Calculated properties

formula, symmetry, system, functional, remark, work function φ [eV]
Ir5Mo4Mg (110), "P4/mmm, tetragonal", 7.8 Å film, r²SCAN+SOC, -, 4.67
Ru3Ti2Sb2 (11-20), "R3m, rhombohedral", 6.5 Å film, DFT (PBEsol), -, 4.27
CaScBi2, R-3m, "(10-10) surface, 12.2 Å film", DFT (r2SCAN), -, 3.21
TaPt2, I4/mmm, "(001) surface, 8.4 Å film", r²SCAN+SOC, -, 5.34
Pt3Si, Pnma, "(100) surface, 8.3 Å film", HSEsol, -, 5.07
ScGeSe3, Cmc21, "sheet, 1 layer", vdW-DF-C09, -, 5.85
Sn2TaZrSe8, "P2/m, monoclinic", "sheet, 2 layers", DFT (r2SCAN), "doubtful: the cells may differ in a second way, such as a distortion that only some of them made, so their differences needn't come from the stated change", 5.57
TiZrHfTe6, "Cm, monoclinic", "sheet, 1 layer", DFT-LDA, -, 5.03
Ag4CuIn3, P3m1, "(11-20) surface, 6.1 Å film", hybrid DFT (HSE06), -, 4.17
CoPtGe, -, "(010) film, about 9 Å thick (on the ordered crystal's own axes), with Ir for the outermost Co", DFT (r2SCAN), -, 5.12
indium(II) selenide, -, "(001) film, about 9 Å thick, with Al for the outermost In", rMS-RPBEl, doubtful, 4.32
Mo4VTa5 (101), "P4/mmm, tetragonal", 9.4 Å film, DFT (PBEsol), -, 3.92